OH-terminated amorphous SiO₂ (4.1 OH nm⁻²), reaction O-[C3H9Si]* + HfCl4 → O-HfCl3* + [C3H9Si]Cl at a full inhibitor layer of (dimethylamino)trimethylsilane (bound by SiMe3(NMe2) + H* → SiC3H9* + C2H7N; 2.8 per nm²), 1.45 nm² slab cell, gas phase at 10 Pa; transition-state theory on optB88-vdW//r²SCAN+rVV10 (remark: not checked against measurements; one patch of a glass that a learned potential made; the slab has a lower form; with estimated vibrations); log10(net TOF / s⁻¹) at 150 °C, without competing reactions: -11.5; log10(net TOF / s⁻¹) at 250 °C, without competing reactions: -9.5; log10(net TOF / s⁻¹) at 350 °C, without competing reactions: -8.2